Formula, Symmetry, System, Theory, Remark, Result, experiment
trigonal Bi2Br2STe, P3m1, on the lattice of Bi2STeCl2, optPBE-vdW, -, lowest optical phonon at the zone centre (negative if imaginary) 23.44 cm⁻¹, -
hexagonal InTi5, P-62m, +0.5% biaxial strain in the (0001) plane, HSE06, -, lowest optical phonon at the zone centre (negative if imaginary) 113.6 cm⁻¹, -
hexagonal BaCaS2, P63/mmc, -, PBEsol, -, lowest optical phonon at the zone centre (negative if imaginary) 61.12 cm⁻¹; mean lattice thermal conductivity at 300 K 4.369 W/(m K); lattice thermal conductivity across the c axis at 300 K 4.567 W/(m K); lattice thermal conductivity along the c axis at 300 K 3.973 W/(m K); mean lattice thermal conductivity at 300 K with a single isotope of each element 4.420 W/(m K), -
Mg2CdZnSe4, Cm, +1.6% biaxial strain in the (001) plane, PBEsol, -, lowest optical phonon at the zone centre (negative if imaginary) 43.77 cm⁻¹; mean electronic relative permittivity 5.963; long-wavelength refractive index (mean over directions) 2.442, -
BN, Fmm2, -, rev-vdW-DF2, -, lowest optical phonon at the zone centre (negative if imaginary) 744.5 cm⁻¹, -
trigonal AlGaP2, P3m1, -, PBEsol, -, lowest optical phonon at the zone centre (negative if imaginary) 86.48 cm⁻¹; mean lattice thermal conductivity at 300 K 49.28 W/(m K); lattice thermal conductivity across the c axis at 300 K 52.56 W/(m K); lattice thermal conductivity along the c axis at 300 K 42.71 W/(m K); mean lattice thermal conductivity at 300 K with a single isotope of each element 50.37 W/(m K), -
orthorhombic SrHfO3 (strontium hafnate), Cmcm, -, r2SCAN, -, lowest optical phonon at the zone centre (negative if imaginary) 57.87 cm⁻¹; mean electronic relative permittivity 4.038; long-wavelength refractive index (mean over directions) 2.010, -
β-MoNi4, -, -1.5% biaxial strain in the (001) plane, HSE06, -, lowest optical phonon at the zone centre (negative if imaginary) 186.1 cm⁻¹, -
tetragonal RhTa4, I4/m, -, PBEsol, -, lowest optical phonon at the zone centre (negative if imaginary) 130.5 cm⁻¹, -
rhombohedral KMg4P3, R-3m, -, r2SCAN+D3(BJ), -, lowest optical phonon at the zone centre (negative if imaginary) 100.4 cm⁻¹; mean electronic relative permittivity 5.979; long-wavelength refractive index (mean over directions) 2.445, -
wurtzite aluminum phosphide, P63mc, -1.6% biaxial strain in the (0001) plane, r2SCAN, -, lowest optical phonon at the zone centre (negative if imaginary) 110.1 cm⁻¹; mean lattice thermal conductivity at 300 K 102.8 W/(m K); lattice thermal conductivity across the c axis at 300 K 104.8 W/(m K); lattice thermal conductivity along the c axis at 300 K 98.65 W/(m K); mean lattice thermal conductivity at 300 K with a single isotope of each element 102.8 W/(m K), "unstrained AlP (F-43m): thermal conductivity = 0.9 W/(cm K) (300 K); unstrained AlP (cubic, F-43m): thermal conductivity = 92 W/(m K)"
monoclinic Ca6S2Se3, C2/m, -, HSE06, -, lowest optical phonon at the zone centre (negative if imaginary) 108.2 cm⁻¹, -
rhombohedral AgOSY, R-3m, on the lattice of YAgOSe, r2SCAN, -, lowest optical phonon at the zone centre (negative if imaginary) 63.66 cm⁻¹, -
1T-TaSe2, P-3m1, +1.6% uniaxial strain along [11-20], rev-vdW-DF2, -, lowest optical phonon at the zone centre (negative if imaginary) 143.9 cm⁻¹, -
Ca2Au2PSb, P3m1, -, HSE06, -, lowest optical phonon at the zone centre (negative if imaginary) 45.81 cm⁻¹, -
Au4Al3, I4/mmm, +5.4% shear strain between [110] and [001], r2SCAN, -, lowest optical phonon at the zone centre (negative if imaginary) 39.86 cm⁻¹, -
tetragonal AgCu5, P4/mmm, at 20 GPa, PBEsol, -, lowest optical phonon at the zone centre (negative if imaginary) 102.5 cm⁻¹, -
cubic AuPdScZn, F-43m, -, HSE06, -, lowest optical phonon at the zone centre (negative if imaginary) 80.05 cm⁻¹, -
orthorhombic Ge2La2ScZr, Immm, -, PBEsol, -, lowest optical phonon at the zone centre (negative if imaginary) 68.43 cm⁻¹, -
rhombohedral Al3Ga4InN8, R3m, -, PBEsol, -, lowest optical phonon at the zone centre (negative if imaginary) 53.65 cm⁻¹, -
SrCu2SiS4, I-42m, +3.6% biaxial strain in the (001) plane, HSE06, -, lowest optical phonon at the zone centre (negative if imaginary) 34.45 cm⁻¹, -
W3MoS5Se3, P3m1, "+1.6% uniaxial strain along [11-20], other dimensions held", rVV10, -, lowest optical phonon at the zone centre (negative if imaginary) 14.61 cm⁻¹, -
orthorhombic Ni4ScSr2YZn2, C222, -, PET-OMat-S (machine-learned potential), -, lowest optical phonon at the zone centre (negative if imaginary) 60.26 cm⁻¹, -
tetragonal PtV, P4/mmm, -1% biaxial strain in the (001) plane, r2SCAN, -, lowest optical phonon at the zone centre (negative if imaginary) 174.7 cm⁻¹, -
rhombohedral Ba2BiO6Os, R-3, at 3 GPa, r2SCAN, not the ground state, lowest optical phonon at the zone centre (negative if imaginary) 38.66 cm⁻¹, -
Zr2RuHg, P4/mmm, -, PBEsol, -, lowest optical phonon at the zone centre (negative if imaginary) 80.38 cm⁻¹, -
tetragonal HgLi2Te2, I4/mmm, -, PBEsol, -, lowest optical phonon at the zone centre (negative if imaginary) -38.45 cm⁻¹; onset of strong absorption (10 per μm) 2.224 eV; reflectance at 589 nm 29.88 %; refractive index at 589 nm 3.365; extinction coefficient at 589 nm 0.376; refractive index at 193 nm 1.244, -
tetragonal Au2PdZn, I-4m2, on the lattice of NiAu2Zn, r2SCAN, -, lowest optical phonon at the zone centre (negative if imaginary) 110.8 cm⁻¹, -
cubic In2LiRu, Fm-3m, -, r2SCAN, -, lowest optical phonon at the zone centre (negative if imaginary) 144.6 cm⁻¹; electron-phonon coupling constant λ 0.345; electrons' mean free path at 300 K 9.570 nm, -
rhombohedral CdIn2O6Si, R-3, -, PBEsol, -, lowest optical phonon at the zone centre (negative if imaginary) 96.28 cm⁻¹; mean electronic relative permittivity 4.840; long-wavelength refractive index (mean over directions) 2.200, -
rhombohedral Al2La2Te, R-3m, -, PET-MAD-S 1.6 (machine-learned potential), -, lowest optical phonon at the zone centre (negative if imaginary) 82.48 cm⁻¹, -
Ba2Y2LiAg3, I4mm, -, PBEsol, -, lowest optical phonon at the zone centre (negative if imaginary) 45.86 cm⁻¹, -